DFT results

With LDA, we obtain for ZrO2:Ca (Pca2₁, 3.12% cation-site substitution, 1.56% of O sites vacant for charge balance) ((001) film with ε_xx = ε_yy = +3% in the film plane, one Zr31CaO63 SQS supercell, all polar units switched together via the tetragonal phase) (remark: not checked against measurements; the tetragonal structure is no minimum here, so the path may pass by others) an energy difference between the reversed and initial states at fixed dopant positions of 8.3 meV per formula unit and a spontaneous polarization P_s (half the switched charge along c) of 42.1 μC/cm2.
Calculations on the gas-phase reaction HCOOH → H2O + CO with PBE0-D3(BJ) yield an abs(ν_imag) at the TS of 1658 cm-1, a transition-state C–H bond length for the bond being broken of 1.16 Å, a transition-state C–O bond length for the bond being broken of 1.846 Å and a forming O-H bond distance at the TS of 1.394 Å.
With PBEsol, we obtain for CGe3Lu5 in No. 193 (r2SCAN lattice parameters and atomic positions) a v_F (Fermi-surface average) of 2.69 ×10⁵ m/s.
With r²SCAN-D4//ωB97X-D3(BJ), we obtain for dissociative electron ionisation of an isolated C2H5 molecule giving neutral CH3CH, H⁺ and 2 outgoing electrons (parent molecule: ethyl radical) (remark: not checked against measurements; a ground state's spin is unsure) a 0 K thermochemical threshold energy of 18.05 eV.
With RPBE//rev-vdW-DF2, we obtain for the reaction CpH* → (Cp)* + H* on Ir(111) a forward activation barrier from the adsorbed reactant of 0.67 eV and an energy of the activated complex relative to the reactant in the gas phase of -0.32 eV.
With r²SCAN+rVV10, we obtain for the reaction Si-O + H2O → Si-OH + H-O of one molecule with one Si-O bond in non-crystalline SiO2 with 1 mol of OH per 6 mol of Si (simulation cell Si36O75H6) (one scissile bond of 1.64 Å selected for a low-lying transition state, with 4 O around the target Si and 2 Si around the leaving O, whose other bond is at 120° to it) (remark: this method missed its lab check on reaction energies; the glass is a bond-switching model) a reaction energy relative to the gas-phase molecule and the pristine glass (negative = exothermic) of -0.50 eV.
Calculations on an O atom (neighbours Zn at 1.95 Å (which has 4 O), Zn at 1.96 Å (3 O), Zn at 2.05 Å (3 O), In at 2.13 Å (5 O); 3.35 Å from the defect) at an O vacancy (charge 0; the missing O was bonded to 1 In and 2 Zn; nearest metals Zn at 1.6 Å, In at 1.8 Å, Zn at 2.1 Å, Zn at 3.8 Å and In at 4.0 Å) in a-InGaZnO4 (low density, 5.24 g/cc) with HSE06 ΔSCF on r²SCAN geometries (remark: not checked against measurements; a learned potential made the glass) yield an O 1s XPS binding energy shift vs. the mean over O atoms in the defect-free film of 0.12 eV.
Calculations on a Sc substitutional on In in ZB InP (N_defect = 1E+20 cm-3, zero defect charge) with PBEsol (partly with r²SCAN force constants) + T-matrix and Boltzmann transport (remark: the same calculation in r2SCAN missed its lab check) yield a ⟨τ_ph-def⁻¹⟩ at 0.5 THz (mass difference only) of 0.021 ns⁻¹, a ⟨τ_ph-def⁻¹⟩ at 1 THz (mass difference only) of 0.42 ns⁻¹, a ⟨τ_ph-def⁻¹⟩ at 1.5 THz (mass difference only) of 3.6 ns⁻¹, a ⟨τ_ph-def⁻¹⟩ at 2 THz (mass difference only) of 23 ns⁻¹ and a ⟨τ_ph-def⁻¹⟩ at 3 THz (mass difference only) of 36 ns⁻¹.
Calculations on one Xe atom in methyl-terminated OSG (SiCOH) with Me/Si ≈ 0.33 (Si30C10O55H30 cell) (lowest-energy interstitial site of one cell, centre 2.72 Å from the nearest pristine host atom, shortest contact with the host Xe···H 3.14 Å) with r²SCAN on r²SCAN+rVV10 geometries (remark: not checked against measurements; the glass is a bond-switching model) yield an incorporation energy relative to the isolated gas species (negative if bound) of 0.03 eV.
Calculations on Mg-Hf co-doped wurtzite AlN with 16.7% Mg and 16.7% Hf on the cation sites ((0001) thin film under 0% biaxial strain, one quasirandom Al32Mg8Hf8N48 supercell) with r²SCAN+rVV10 yield an effective coordination number of aluminum of 3.9, a mean interatomic distance from Al to its bonded neighbors of 1.902 Å, an effective coordination number of magnesium of 3.9, a mean interatomic distance from Mg to its bonded neighbors of 2.060 Å, an effective coordination number of hafnium of 4.0 and a mean interatomic distance from Hf to its bonded neighbors of 2.042 Å.
With r²SCAN+rVV10, we obtain for the reaction B-N + HF → B-F + H-N of one molecule with one B-N bond in amorphous SiBCN network in which 8% of the atoms are hydrogen (simulation cell Si28B24N54C8H10) (at one 1.44 Å bond picked for a low transition state, with the attacked B bonded to 3 N, and the leaving N to 1 H, 1 B and 1 Si at angles of 116° and 118° to the bond, at the transition state) (remark: the glass is a bond-switching model; the highest of 2 saddles; the attacked bond doesn't fully break) an imaginary frequency (rest of the glass fixed) of 272 cm-1, a B···N separation of the attacked centre and the leaving atom of 1.49 Å, an internuclear distance r between the attacked boron and the fluorine of the attacking molecule of 2.49 Å, a r(F_mol···H_transferred) of 1.09 Å and a leaving N–transferred H separation of 1.47 Å.
Calculations on the reaction PH2(tBu) → PH(tBu)* + H* (PH2(tBu) = (tert-butyl)phosphine) on bare Si(100) in the p(2×2) buckled-dimer reconstruction (surface cell area 1.18 nm², p = 10 Pa) with transition-state theory on HSE06-D3(BJ)//r²SCAN+rVV10 (remark: r2SCAN+rVV10 missed its lab check on sticking probabilities; a by-product's leaving isn't counted; a lower path may exist; the product can fall back, so it assumes a further step that takes 1 s) yield a base-10 logarithm of the per-site net rate in s⁻¹ at 150 °C, assuming no competing reactions of 4.4, a base-10 logarithm of the per-site net rate in s⁻¹ at 250 °C, assuming no competing reactions of 4.0, a base-10 logarithm of the per-site net rate in s⁻¹ at 350 °C, assuming no competing reactions of 3.4 and a base-10 logarithm of the per-site net rate in s⁻¹ at 450 °C, assuming no competing reactions of 2.7.
Calculations on Hg on Hf's site in monoclinic HfO2 in P21/c (net spin 0 μB at charge 0 and 1 μB at charge -1) with HSE06 (remark: a lower electronic state was found; such energies were too low in their lab check) yield a vertical photoluminescence energy for electron capture at charge 0 of 0.14 eV.
With HSE06+rVV10 on r²SCAN+rVV10 geometries, we obtain for individual Pd atom on a free-standing 1H-WSe2 monolayer in which O occupies one Se site of the upper Se plane (remark: the same calculation in r2SCAN+rVV10 missed its lab check) a maximum binding energy over all sites, relative to the free atom (positive = bound) of 1.88 eV, a penetration transition-state energy vs. free atom of 1.77 eV, an energy at the most stable site relative to an adatom on the pristine sheet of 0.01 eV and a transition-state energy for passing through the sheet, relative to an adatom on the pristine sheet of 3.66 eV.
Calculations on Hf–O bond cleavage in Hf(OH)3-OHf(OH)3 (a cluster model of HfO2) by aqueous NH2OH attacking through its O atom (3 additional explicit H₂O, etchant at 1 mol L⁻¹, path starting with binding of the new group at the metal center) with LC-ωPBE-D3(BJ)/SMD//B3LYP-D4 (remark: this method missed its lab check; includes the metal's uptake of water; the metal may hold too few waters; forms with a further bridge, which can be much lower, were left out) yield a G(product complex) − G(separated reactants) at 25 °C of -68.9 kJ/mol.
Calculations on the gas-phase dissociation 2-C4F8⁺ → CF3CFCF⁺ (rearranged) + CF3 (parent molecule: (E)-octafluoro-2-butene) with ωB97M-V//ωB97X-D3(BJ) (remark: not checked against measurements) yield a dissociation energy at 0 K of 1.11 eV.
Calculations on the reaction As-As + H2O → As-OH + H-As of one molecule with one As-As bond in amorphous As2Se3 (at one 2.57 Å bond picked for a low transition state and for a low product, with the attacked As bonded to 2 Se and 1 As, and the leaving As to 2 Se and 1 As at angles of 97° and 98° to the bond) with r²SCAN on r²SCAN+rVV10 geometries (remark: the same calculation in r2SCAN+rVV10 missed its lab check on reaction energies; a learned potential made the glass) yield a reaction energy relative to the gas-phase molecule and the pristine glass (negative = exothermic) of 0.48 eV.
With r²SCAN-D4//ωB97X-D3(BJ), we obtain for the product complex of the gas-phase reaction H2O + Si(OH)3(Si(OH)3) → SiH(OH)3 + Si(OH)4 (singlet; second reactant: a molecular model of an oxygen vacancy, which is an Si-Si bond; surface modeled: silica) (remark: not checked against measurements) a ΔH_298 with respect to the isolated reactants of -182.6 kJ/mol.
With ωB97M-V//ωB97X-D3(BJ), we obtain for dissociative electron ionisation of an isolated TaOCl molecule giving neutral TaCl, O⁺ and 2 outgoing electrons (remark: not checked against measurements; a ground state's spin is unsure; spin-contaminated; lacks the spin-orbit correction) a 0 K thermochemical threshold energy of 21.80 eV.
With r²SCAN+rVV10, we obtain for one Pt atom on free-standing pristine monolayer MoS2 in the 1H phase, under 2% biaxial tension (remark: not checked against measurements) a through-sheet diffusion barrier from where the atom lands of 3.15 eV.
With rev-vdW-DF2 on r²SCAN+rVV10 geometries, we obtain for the reaction Si-CH3 + NH3 → Si-NH2 + CH4 of one molecule with one Si-CH3 bond in hydrogenated amorphous SiCN with 39 atomic percent hydrogen (simulated as Si36N22C28H54) (single typical site: bond length 1.87 Å, Si under attack with 1 N and 3 C neighbors, departing C with 3 H and 1 Si neighbors and angles to the bond of 105°, 113° and 116°) (remark: the same calculation in r2SCAN+rVV10 missed its lab check on reaction energies; the glass is a bond-switching model) a reaction energy E_rxn (w.r.t. the isolated molecule and bare glass, by-product outgassed, negative if downhill) of -0.74 eV.
Calculations on an O atom (bonded to 2 In, 1 Ga and 1 Zn at 2.03 to 2.22 Å) in amorphous In-Ga-Zn-O (In:Ga:Zn = 2:1:1) (quenched sample no. 1, free of defects) with r²SCAN with semicore states (remark: such values missed their lab check; a learned potential made the glass) yield a ¹⁷O quadrupole coupling constant (C_Q) of -2.97 MHz.
Calculations on Au2BaIn2 in No. 62 (relaxed using the r2SCAN functional, b the shortest axis and c the longest) with PBEsol yield a ballistic conductance per unit area across the (111) plane of 0.441 ×10¹⁵ S/m².
With r²SCAN, we obtain for w-Al0.75Sc0.25N:B with B at 8.33% of cation sites ((0001) thin film under +1% biaxial strain, one quasirandom Al32Sc12B4N48 supercell) (remark: not checked against measurements) an ε_11^S (static, ⊥ c) of 9.81 and an ε_33^S (static) of 12.71.